Simulation summary

a Tl2SeCl2Br4(101) slab (space group I4/m) (11.6 Å film) was studied in EV93, where its ionization energy equals 6.24 eV.
An ultrathin sheet of Ga6Te3SeS2 (space group Cm) (2 layers) was studied in HLE16 (remark: doubtful), where its ionization energy equals 6.41 eV.
a ZnAl4As4Se(11-20) slab (space group R3m) (6.0 Å film) was studied in sX-LDA, where its ionization energy equals 5.77 eV.
A sheet of PbFI (space group P4/nmm) (1 layer) was studied in DFT-LDA, where its ionization energy equals 6.73 eV.
Within HSEsol+SOC, an ultrathin sheet of Bi2Sb4STe8 (space group Cm) (1 layer) is found to have an ionization energy of 5.26 eV.
Within HSEsol, the (010) surface of CdSnO3 (space group P21/m) (11.4 Å film) is found to have an ionization energy of 6.74 eV.
A neutral calcium monovacancy in a sheet of Ca2MnBr6 (27-atom cell) was studied in DFT-LDA, where its ionization energy equals 6.99 eV.
Within SCAN+rVV10, the (110) surface of BaPo (space group Fm-3m) (12.5 Å film) is found to have an ionization energy of 3.93 eV.
Zn substituting for Hg in a sheet of CdHgTe2 (1 in 8) was studied in HSE, where its ionization energy equals 5.99 eV.
Within GGA-PBEsol, the (001) surface of Bi2O2S (space group Pnnm) (7.6 Å film) is found to have an ionization energy of 4.97 eV.
An ultrathin sheet of Sn2InSbTe5 (space group Cmc2_1) (1 layer) was studied in r²SCAN+rVV10, where its ionization energy equals 4.73 eV.
a WTiSiC3(11-20) slab (space group P3m1) (4.7 Å film) was studied in r²SCAN+SOC, where its ionization energy equals 4.46 eV.